First-principles data

monoclinic ordered Mo0.25W0.75Te2 (Pm) by rev-vdW-DF2 → mean density of states in a window of roughly ±0.4 eV centred on E_F 0.283 states/eV per atom
rhombohedral Zn2Ta3NbN8 (R-3m) by LDA → mean atomic volume 11 A^3/atom
rhombohedral Zn2Al3GaSe8 (R-3m) by HSE → mean atomic volume 21 A^3/atom
orthorhombic FeGaGe(010) (Fddd), 6.4 Å slab by r²SCAN → surface formation energy 1.1 J/m2